Simulation summary

## wurtzite AlN (space group P63mc), Ce on Al's site, neutral, 1 unpaired electron, 1e20 defects/cm³, 300 K, relaxation-time approximation
PBEsol (partly with r²SCAN force constants) + T-matrix and Boltzmann transport results
remark: the same calculation in r2SCAN missed its lab check; leaves out scattering by the defect's spin or reorientation; sensitive to a small gap between the defect's levels
frequency below which phonons contribute 50% of κ$_{L}$: 6.6 THz
phonon MFP at 50% thermal conductivity accumulation: 46 nm

## InF3(01-12), ligand transfer F* + SiCl4 → Cl* + SiFCl3, which hands Cl to a top In atom (originally bonded to 6 F; already with 2 Cl in place of as many F), 1.17 nm² cell
transition-state theory on rev-vdW-DF2//r²SCAN+rVV10 results
remark: r2SCAN+rVV10 missed its lab check on barriers; a higher saddle may lie on the way; the saddle covers only a later part of the step
log10(rate/s⁻¹) per free site, from the gas at 1 Torr and 150 °C: -11.4
log10(rate/s⁻¹) per free site, from the gas at 1 Torr and 250 °C: -9.0
log10(rate/s⁻¹) per free site, from the gas at 1 Torr and 350 °C: -7.3
log10 of the kinetic constant in s⁻¹ for the adsorbed molecule passing over the barrier at 150 °C: -2.9
log10 of the kinetic constant in s⁻¹ for the adsorbed molecule passing over the barrier at 250 °C: 0.1
log10 of the kinetic constant in s⁻¹ for the adsorbed molecule passing over the barrier at 350 °C: 2.1

## HfSiO4 (space group I41/amd), B on Si's site next to Y on Hf's site, charge -1, spin 1/2, about Cs symmetry, nucleus: Hf with 8 O at 2.06 to 2.45 Å, 2.2 Å from the atom with the most spin
hybrid DFT (HSE06) results
remark: the isotropic part lacks core polarization
smallest-magnitude principal value of the ¹⁷⁷Hf hyperfine tensor: -32.6 MHz
¹⁷⁷Hf A-tensor eigenvalue of intermediate magnitude: -39.4 MHz
¹⁷⁷Hf HFC principal value A$_{ii}$ (greatest in magnitude): -43.4 MHz

## beta-Si3N4 (space group P63/m), O on N's site next to a vacancy of N, on the N site with 3 Si neighbours at a mean 1.73 Å and the N site with 3 Si neighbours at a mean 1.74 Å, net spin 0 μB at charge +2 and 1 μB at charge +1, in a metastable form at charge +1
hybrid DFT (HSE06) results
remark: one charge is never the lowest (negative U); the pair isn't bound at some charges
(+1/+2) defect level above the top of the valence band: 3.10 eV
(+1/+2) defect level below the bottom of the conduction band: 2.67 eV

## luzonite Ga$_{3}$AlAs$_{4}$ (space group P-43m), point defect $\mathrm{Y_{Al}}$, atomically ordered alloy, growth limit most favourable to defect formation, yttrium and aluminum chemical potentials of -2.73 and -0.34 eV, respectively, measured from the elements
r²SCAN with HSE06 band edges results
remark: the defect may not keep this charge in a larger cell; not checked against measurements
formation energy at the VBM for charge state +1: 2.88 eV
formation energy at the VBM for charge state -1: 4.67 eV

## reaction MoO2(acac)2* → MoO2(acac)* + acac* on Mo(110) precovered with 14.3 Zn per nm², 1.75 nm² cell, acac: acetylacetonate
rev-vdW-DF2 results
remark: this method missed its lab check on clean surfaces' barriers; DFT didn't follow the whole path
activation energy from the adsorbed reactant: 1.07 eV
transition-state energy referenced to the vapor-phase reactant: -0.61 eV

## CH$_{2}$CCHC(CH)O on Al/Ru-terminated RuAl(110)
RPBE//rev-vdW-DF2 results
remark: the same calculation in rev-vdW-DF2 missed its lab check
formation energy referenced to gas-phase CH$_{4}$, H$_{2}$O and H$_{2}$: 7.33 eV

## AlH(CH$_{3}$)$_{2}$* → AlH(CH$_{3}$)* + CH$_{3}$* step on a mixed Al/Ir-terminated IrAl(110) slab carrying 2.9 co-adsorbed PF$_{3}$ per nm², surface cell area 1.02 nm²
optB88-vdW//rev-vdW-DF2 results
remark: the same calculation in rev-vdW-DF2 missed its lab check on clean surfaces' barriers; a bond is so stretched that an adsorbate may be little more than its pieces; the layer rearranges into a higher form than its reference, and a lower one may exist
activation energy from the adsorbed reactant: 0.46 eV
reverse E$_{a}$ relative to isolated adsorbed products: 0.75 eV

## Ni(PF$_{3}$)$_{4}$* → Ni(PF$_{3}$)$_{3}$* + PF$_{3}$* over NiSi(111) terminated by Ni and Si, H precoverage 2.6 nm⁻², surface cell area 1.54 nm²
RPBE//rev-vdW-DF2 results
remark: the clean surface was searched harder than the layer
ΔE$_{a}$,app (covered − clean), with gas-phase reference states: -0.18 eV

## Rh(CH$_{2}$CHCH$_{2}$)$_{2}$(CH$_{2}$CHCH)* fragmentation step giving Rh(CH$_{2}$CHCH$_{2}$)$_{2}$* + CH$_{2}$CHCH* on an Rh(100) slab
r²SCAN+rVV10//rev-vdW-DF2 results
remark: the same calculation in rev-vdW-DF2 missed its lab check; a bond is so stretched that an adsorbate may be little more than its pieces; the path may not begin at the reactant's pose
activation energy from the adsorbed reactant: 0.18 eV

## tin in place of an zirconium atom in amorphous ZrB$_{2}$, unweighted average over sites
RPBE on r²SCAN geometries results
remark: not checked against measurements; a learned potential made the glass; some hops differ from the host atom's; sites were chosen for an easy hop of the host's atom
binding energy with an adjacent zirconium vacancy, positive when binding is favorable: 0.29 eV

## alpha-quartz silica (space group P3$_{2}$21), point defect $\mathrm{Tc_{Si}}$, charge 0, spin 1/2, about C2 symmetry, nucleus: O with 2 Si at 1.61 to 1.62 Å, 3.44 Å from the atom with the most spin, mean of 2 alike
r²SCAN on HSE06 geometries results
remark: the ground state is unsure; in a test radical the isotropic part was over 25% off the all-electron value
¹⁷O A$_{iso}$: -0.40 MHz
anisotropic ¹⁷O hyperfine coupling constant b (A∥ = a + 2b): -0.28 MHz

## Si(100)-2×1 fully terminated by H–Si–Si–H dimers, reaction Si-H* + Ga(NMe2)3 → Si-Ga(NMe2)2* + HNMe2 (ligand exchange on a hydrogen-ended surface), 1.18 nm² supercell
r²SCAN+rVV10 results
zero-point vibrational energy (ZPVE) correction to the barrier from the adsorbed state: -0.03 eV
ZPE(TS) − ZPE(separated reactants): -0.02 eV
ΔZPE of adsorption prior to reaction: 0.01 eV
ZPE(separated products) − ZPE(separated reactants): 0.09 eV

## isolated Zr atom on defective free-standing ML InSe (one V_Se, upper face), at the energy maximum along the penetration reaction coordinate
r²SCAN+rVV10 results
energy cost of deforming the sheet: 2.85 eV

## reaction of adsorbed Ni(tmeda)Cl$_{2}$ with adsorbed AlH$_{2}$ to give adsorbed Ni(tmeda)Cl and adsorbed AlH$_{2}$Cl on Al-terminated NiAl(100), tmeda: tetramethylethylenediamine
RPBE//rev-vdW-DF2 results
remark: the barrier may be too low, as DFT didn't follow the whole path; the barrier may be far too high, as the path may not begin at the reactant's lowest pose
activation energy relative to the separately adsorbed reactants: 0.56 eV

## non-crystalline Ga-Zn oxide of metal composition Ga:Zn = 1:5, O atom (bonded to 4 Zn; 2.98 Å from the defect) at an O vacancy holding one H (charge +1; as H on metal; the missing O was bonded to 4 Zn; nearest metals Zn at 1.8 Å, Zn at 1.9 Å, Zn at 2.6 Å, Zn at 2.7 Å and Zn at 3.1 Å)
DFT (r2SCAN) results
remark: such values missed their lab check; a learned potential made the glass
¹⁷O C_Q: -1.71 MHz
EFG tensor asymmetry: 0.03

## orthorhombic titanium monosilicide (space group Pnma), point defect $\mathrm{Ni_{Ti}}$
DFT (r2SCAN) results
remark: not checked against measurements
Ni impurity formation energy, referenced to bulk Ni and bulk Ti: 2.49 eV

## amorphous In-Ga-Zn oxide (In:Ga:Zn = 1:3:2), O atom (bonded to 2 Ga and 2 Zn; to 2 Ga and 1 Zn without the defect; 3.92 Å from the defect) at an O vacancy holding two H (charge +2; as one H on metal and a hydroxyl; the missing O was bonded to 2 Ga and 2 Zn; nearest metals Zn at 1.5 Å, Ga at 1.9 Å, Zn at 2.2 Å, Ga at 2.3 Å and Ga at 3.3 Å)
LAK on r²SCAN geometries results
remark: such values missed their lab check; a learned potential made the glass
¹⁷O C_Q: 2.40 MHz

## amorphous InGaZnO$_{4}$ with a surface OH density of 6.9 nm⁻², surface O atom (bonded to Ga and In, and to Zr of the adsorbate; 0.5 Å below the adsorbate-free surface's top heavy atom) beside the adsorbed product of the step O-H* + O-Zr(C5H5)(NMe2)2* → (O)2Zr(C5H5)(NMe2)* + HNMe2 (earlier: ZrCp(NMe2)3 binds at O-H and loses NMe2 as HNMe2), coverage 0.86 × 10¹⁴ cm⁻²
PBEsol ΔSCF on r²SCAN+rVV10 geometries results
remark: its lab check passed, but had no case like this; one small patch, and a learned potential made the glass; the surface is metastable, as it has a lower form; the product may have lower forms
O 1s BE (vs. E$_{vac}$ of the adsorbate-free surface, one-point calibration to experiment): 535.27 eV
binding energy offset of the oxygen 1s photoemission peak from the substrate's own peak: 0.62 eV

## Ge/Ce co-doped tetragonal Hf$_{0.5}$Zr$_{0.5}$O$_{2}$ (P42/nmc) with 6.25% Ge and 6.25% Ce on the cation sites, zero stress, one Hf$_{14}$Zr$_{14}$Ge$_{2}$Ce$_{2}$O$_{64}$ special quasirandom structure (SQS)
DFT (r2SCAN) results
remark: the same calculation in r2SCAN+rVV10 missed its lab check
energy referenced to the polar Pca21 structure: -30.9 meV per formula unit

## α-aluminum oxide, ($\mathrm{C_{O}}$–$\mathrm{C_{O}}$) defect complex, charge 0, spin 1, about C1 symmetry, nucleus: Al with 5 O at 1.86 to 2.01 Å and 1 C at 1.98 Å, 1.98 Å from the atom with the most spin, mean of 2 alike
hybrid DFT (HSE06) results
e²qQ/h of ²⁷Al: -7.46 MHz
asymmetry parameter of the electric-field-gradient (EFG) tensor: 0.78
Voronoi atomic spin population ρ: 0.067 electrons
s-projected spin magnetization within the atom's PAW sphere: 0.017 electrons
l = 1 component of the spin population in the atom's PAW sphere: 0.025 electrons
N$_{d}$↑ − N$_{d}$↓ in the atom's PAW sphere: 0.012 electrons

## orthorhombic hafnium disilicide (space group Cmcm), free-standing [001] NW (diameter 0.92 nm), 15-atom Hf$_{5}$Si$_{10}$ repeat unit
DFT (r2SCAN) results
remark: partly reconstructed from the ideal cut; magnetic here, unlike the bulk, perhaps spuriously
Fermi-level DOS per atom: 0.334 states/(eV atom)

## amorphous HfO$_{2}$ with a surface OH density of 6.7 nm⁻², C atom (bonded to 3 H and N; one of 8 alike) of intact adsorbed Hf(NMe2)4, coverage 0.84 × 10¹⁴ cm⁻²
r²SCAN ΔSCF on r²SCAN+rVV10 geometries results
remark: not checked against measurements; one small patch, and a learned potential made the glass; at best metastable, as a reacted form is lower; a bond of the surface opens
core-level C 1s binding-energy shift relative to C bonded to 3 H and N in gaseous Hf(NMe2)4, a mean over 8 such atoms: -0.62 eV
ground-state (initial-state) contribution to the C 1s binding-energy shift relative to C bonded to 3 H and N in gaseous Hf(NMe2)4, averaged over 8 such atoms: 0.13 eV
screening contribution to the C 1s CLS relative to gas-phase TDMAHf (C bonded to 3 H and N, averaged over 8 such atoms): -0.75 eV

## Cl-covered Ru(10-10) at a coverage of 8.7 Cl atoms/nm², starting from the clean surface, reaction Cl(g) → Cl(surface), 0.92 nm² surface cell
r²SCAN+rVV10 results
remark: this method missed its lab check; r2SCAN+rVV10's magnetism here may be an artefact
average reaction energy from zero to this coverage: -3.91 eV